First-principles data

PET-OMat-S (machine-learned potential) run on LaCoO3 (Pnma), (001) surface, 5.4 Å film finished: surface energy σ = 0.78 J/m2
DFT (PBEsol) run on ZnCd2S2Te (100) (Imm2), 6.2 Å film (remark: doubtful: the cells may differ in a second way, such as a distortion that only some of them made, so their differences needn't come from the stated change) finished: surface energy σ = 0.36 J/m2
hybrid DFT (HSE06) run on Cd2P3I (010) (C2/c), 13.9 Å film finished: surface energy σ = 0.76 J/m2
hybrid DFT (HSE06) run on CoHfGe (001) (Pnma), 10.7 Å film (remark: doubtful: it includes the strain energy of another functional's geometry) finished: surface energy σ = 2.75 J/m2
DFT (r2SCAN) run on CuLaS2 (100) (Pnma), 14.3 Å film finished: surface energy σ = 0.55 J/m2
HISS run on Ga3InN3As (010) (Cm), 7.0 Å film (remark: doubtful: it includes the strain energy of another functional's geometry) finished: surface energy σ = 0.48 J/m2
DFT (r2SCAN) run on LaCaSi2 (001) (Cmcm), 6.6 Å film finished: surface energy σ = 0.93 J/m2
AM05 run on SnInSc4C2 (11-20) (P-6m2), 6.6 Å film (remark: doubtful: it includes the strain energy of another functional's geometry) finished: surface energy σ = 1.50 J/m2
SevenNet-l3i5 (machine-learned potential) run on TaTi2O6 (P42/mnm), (001) surface, 8.9 Å film finished: surface energy σ = 1.13 J/m2
PET-OMat-S (machine-learned potential) run on Pd5V2 (001) (C2/c), 7.0 Å film finished: surface energy σ = 1.80 J/m2
hybrid DFT (HSE06) run on NiBaO2 (100) (Cmcm), 8.4 Å film (remark: doubtful: it includes the strain energy of another functional's geometry) finished: surface energy σ = 1.35 J/m2
DFT (PBEsol) run on YAsS (010) (Pnma), 9.4 Å film finished: surface energy σ = 1.34 J/m2
hybrid DFT (HSE06) run on Ga2Cs2As2O (110) (C2/m), 7.6 Å film finished: surface energy σ = 0.28 J/m2
r²SCAN+rVV10 run on Cu2Ti3O (001) (P4_132), 10.0 Å film finished: surface energy σ = 2.46 J/m2
DFT (PBEsol) run on ZrBi (P4/nmm), (101) surface, 13.4 Å film finished: surface energy σ = 1.20 J/m2
hybrid DFT (HSE06) run on Rb2CaSn2Se4 (C2/m), (010) surface, 8.3 Å film finished: surface energy σ = 0.25 J/m2
WC run on CdAs2 (P41212), (001) surface, 20.6 Å film (remark: doubtful: it includes the strain energy of another functional's geometry) finished: surface energy σ = 0.32 J/m2
r²SCAN+SOC run on ordered LaP0.8Sb0.2 (100) (C2/m), 12.4 Å film (remark: doubtful: it includes the strain energy of another functional's geometry) finished: surface energy σ = 1.42 J/m2
DFT (r2SCAN) run on In2KClBr2 (110) (I4/mmm), 6.4 Å film finished: surface energy σ = 0.05 J/m2
DFT (PBEsol) run on Ti2MgC (11-20) (R-3m), 6.1 Å film finished: surface energy σ = 2.29 J/m2
vdW-DF3-opt2 run on Ca2Rh2Zn (C2/c), (100) surface, 14.1 Å film (remark: doubtful: it includes the strain energy of another functional's geometry) finished: surface energy σ = 1.20 J/m2
DFT (PBEsol) run on NiW2P3 (100) (C2/m), 6.1 Å film finished: surface energy σ = 2.61 J/m2
PET-MAD-S 1.6 (machine-learned potential) run on AlRu4Ti5 (110) (P4/mmm), 8.7 Å film finished: surface energy σ = 2.41 J/m2
DFT-LDA run on Sc3NiZn2 (P4/mmm), (110) surface, 9.1 Å film (remark: doubtful: it includes the strain energy of another functional's geometry) finished: surface energy σ = 1.75 J/m2